Computed values

We ran PBEsol on a (10$\bar{1}$0) slab of Ba$_2$YS$_3$ (approximately 14 Å thick, indexed in the ordered unit cell, with Sr on the outermost Ba sites) and found that its WF is 3.1 eV.
When ScHfAg (001) (space group Pnma, No. 62) (12.1 Å thick layer) is calculated with HSE06, the WF is 3.7 eV.
When GeSiC (010) (space group Cm, No. 8) (8.3 Å thick layer) is calculated with r2SCAN (remark: doubtful: the cell may not be fully relaxed), the WF is 4.5 eV.
We ran r2SCAN on TaCrB$_4$ (11$\bar{2}$0) (space group P6/mmm, No. 191) (4.6 Å thick layer) and found that its WF is 5.2 eV.
When Bi$_{\mathrm{S}}$ (3-fold site) in a sheet of scandium(III) sulfide (Sc$_2$S$_3$) (1 out of 21) is calculated with PBEsol (remark: doubtful), the WF is 5.4 eV.
We ran r2SCAN on TiTa$_2$Ru$_4$Al (110) (space group P4/mmm, No. 123) (6.6 Å thick layer) and found that its WF is 4.7 eV.
We ran vdW-DF2 on CaZn$_3$Ge$_2$ (100) (space group C2/m, No. 12) (21.5 Å thick layer) and found that its WF is 3.9 eV.
We ran PBEsol on ZrCd (110) (space group P4/nmm, No. 129) (8.7 Å thick layer) and found that its WF is 3.8 eV.
We ran r²SCAN+SOC on Ca$_2$BiAs (110) (space group P4/mmm, No. 123) (5.0 Å thick layer) and found that its WF is 3.6 eV.
We ran r²SCAN+D3(BJ)-ATM on V$_4$InAlC$_2$ (11$\bar{2}$0) (space group P$\bar{6}$m2, No. 187) (7.3 Å thick layer) and found that its WF is 3.9 eV.
When Pt$_3$Pd$_7$ (100) (space group C2/m, No. 12) (13.7 Å thick layer) is calculated with r2SCAN, the WF is 5.0 eV.
We ran HSE06 on the (001) surface of Sc5TiIn6 (space group Immm) (19.9 Å film) and found that its WF is 3.9 eV.
We ran optB88-vdW on Ti$_2$WAl (110) (space group P4/mmm, No. 123) (4.6 Å thick layer) and found that its WF is 4.6 eV.
When a (111) film of ThPb3 (about 11 Å thick) is calculated with r2SCAN, the WF is 3.7 eV.
We ran r2SCAN on the (10-10) surface of Pt3B2 (space group R-3c) (6.8 Å film) and found that its WF is 5.3 eV.
When SrPtAuSn$_2$ (100) (space group P4/nmm, No. 129) (9.4 Å thick layer) is calculated with TASK, the WF is 3.6 eV.
When the (11-20) surface of MgYPt4Al2 (space group R-3m) (10.7 Å film) is calculated with HSE06, the WF is 4.3 eV.
We ran LDA on ZrAg$_5$ (110) (space group P4/mmm, No. 123) (8.3 Å thick layer) and found that its WF is 4.1 eV.
When the (11-20) surface of Sr6Pt2Au (space group P-31m) (11.1 Å film) is calculated with HSE06, the WF is 2.6 eV.
When SrAuAs (100) (space group I4$_1$md, No. 109) (8.8 Å thick layer) is calculated with HSE06 (remark: doubtful: this k-mesh is coarse for a metal), the WF is 3.1 eV.
When YCo$_2$BGe (100) (space group I4mm, No. 107) (5.6 Å thick layer) is calculated with r²SCAN+rVV10, the WF is 4.2 eV.
We ran OFR2 on the (10-11) surface of D024 ZrPd3 (space group P63/mmc) (9.7 Å film) and found that its WF is 4.1 eV.
We ran HSE06 on Ta$_3$NbV (010) (space group C2/m, No. 12) (4.5 Å thick layer) and found that its WF is 4.5 eV.
When the (010) surface of Ba2CaNbO6 (space group C2/m) (5.9 Å film) is calculated with LDA (remark: doubtful), the WF is 5.0 eV.